Compound & Symmetry & Theory & Effective mass of electrons [m₀] \\
\hline
MgSiPSb & I2₁2₁2₁ & DFT-r2SCAN & 0.26 \\